TaNbInC in P-6m2, neutral Ta-on-In antisite (next to 6 In and 6 Ta), 32-atom supercell, referenced to the pure elements; PET-OMat-S (machine-learned potential); defect formation energy 0.54 eV
La4BiAs2 in P21/m, substitutional P impurity at the As site, sublattice concentration 1/8; HISS; density of states within about 0.4 eV of the Fermi energy 0.595 states/eV per atom
CdAs2 in I4122, substitutional Re impurity at the Cd site, sublattice concentration 1/8; r2SCAN; unit-cell edge length a 8.042 Å; cell parameter along the c axis 4.580 Å; mean dopant–neighbour distance over the 4 closest atoms 2.458 Å; per-atom volume change ΔV/V0 -2.945 %
TaMoS2Te2, substitutional Nb impurity at the Ta site in a sheet, sublattice concentration 1/6; rev-vdW-DF2 (remark: doubtful); workfunction 5.03 eV
CuAsO4(110) surface in I41md, 6.7 Å slab; HSE06; ionisation energy 8.90 eV
Y4GeBi2Te in P2/m, neutral Bi-on-Te antisite, 32-atom cell, from the pure elements; r2SCAN; defect formation energy 1.43 eV
Y3Ge5 in P-62c, Ca substituting for Y, 1 in 12; r2SCAN; density of states within about 0.4 eV of the Fermi energy 0.319 states/eV per atom
cubic Sc2O3, substitutional W impurity at the Sc site (site 1 of 2), sublattice concentration 1/16; r2SCAN; total magnetization of the cell 3 Bohr magnetons; maximum spin magnetic moment on a single atom 1.641 Bohr magnetons
α-Pt2Si, substitutional Re impurity at the Pt site, sublattice concentration 1/16; PBEsol; density of states within about 0.4 eV of the Fermi energy 0.269 states/eV per atom
KTiPSe5 in P-1, neutral interstitial K, cell size N_atoms = 32; HISS; computed widest band gap in the vicinity of the Fermi level 2.023 eV; computed HOMO-LUMO gap 2.023 eV; total magnetization of the cell 1 Bohr magnetons; maximum spin magnetic moment on a single atom 0.589 Bohr magnetons
Hf2AlSi2 in Immm, (100) surface, 9.6 Å film; HSE06; density of states within about 0.2 eV of the Fermi energy 0.360 states/eV per atom
Mg3In2Ga(010) surface in Cmmm, 6.8 Å slab; HSEsol (remark: doubtful); workfunction 3.97 eV